Calculated properties

Calculations on cobalt copper silicide (CoCuSi₂) (Pmn2₁) with MACE-MPA-0 (machine-learned potential) yield a cell volume per atom of 12.5 A^3/atom.
With PBE, we obtain for SbGaS₃ (R3c) (under 0.5 GPa pressure) a calculated minimum direct band gap of 0.867 eV.
With PBEsol, we obtain for Al7P3As2Sb2 (R3m) (remark: doubtful: the gap is so narrow that the bands may be inverted) a conduction-band effective mass of 0.34 m_0.
Calculations on hafnium titanium nitride (HfTi₂N₃) (I4/mmm) (biaxial ε_∥ = +2.4%, (100) plane) with PBEsol yield a c of 13.29 Å, a theoretical density of 8.369 g/cm3, an average nearest-neighbor distance ⟨d_NN⟩ of 2.118 Å, a shortest bond length from Ti to its first coordination sphere of 2.090 Å, a longest Ti bond length in the first coordination shell of 2.335 Å and a strain component in the direction normal to (100) of -1.442 %.
With PBE0@PBE, we obtain for AlTaO4 (I-4m2) a calculated minimum direct band gap of 5.099 eV.
With HSE06, we obtain for strontium zinc oxide (Sr₃ZnO₄) (Pm3̄m) a calculated minimum direct band gap of 1.383 eV.
Calculations on copper tin zinc oxide (CuSnZn₂O₄) (C2/m) (biaxial ε_∥ = -1.5%, (001) plane) with PET-OMat-S (machine-learned potential) yield a strain energy E_s of 2.576 meV atom⁻¹ and a mean in-plane stress (negative in compression) of -2.072 GPa.
Calculations on copper tin oxide (CuSnO₂) (Imma) (biaxial ε_∥ = +2%, (100) plane) with PET-OMat-S (machine-learned potential) yield a cell volume per atom of 19.1 A^3/atom.
With r2SCAN+rVV10, we obtain for 1T-TiSe2 (P-3m1) a density of states within about 0.2 eV of the Fermi energy of 0.194 states/eV per atom and an average Fermi velocity of 3.385 10⁵ m/s.
Calculations on Zn₂NCl (P3m1) with LDA (remark: without LO-TO splitting) yield a top zone-centre optical mode of 620 1/cm.
With LAK, we obtain for scandium aluminum indium nitride (Sc₃Al₂InN₆) (P1̄) (P1̄ ordered phase, 43% dissimilar pairs) (remark: doubtful: it includes the strain energy of another functional's geometry) a ΔE vs. Cm order of -4.904 meV atom⁻¹.
With r²SCAN, we obtain for CsKHCl (P4mm) (-1.2% [001] uniaxial strain) a conduction-band effective mass of 0.88 m_0.
Calculations on a nanosheet of tungsten molybdenum sulfide (WMoS₄) (ε_biax = +1.5% in plane) with TPSS yield a conduction band minimum below the vacuum level of 4.25 eV.
Calculations on LuGaSn (Imma) (at 3 GPa) with PBE yield a longest Sn bond length in the first coordination shell of 3.454 Å and a volumetric change of -5.374 %.
With PBEsol, we obtain for a nanosheet of vanadium tin sulfide (VSnS₄) (uniaxially strained in-plane by +2%, normal to a shortest lattice vector, remaining dimensions unchanged) a vacuum work function of 5.96 eV.
Calculations on Al₃P₂As (Imm2) with PBE (remark: without LO-TO splitting) yield a top zone-centre optical mode of 424 1/cm.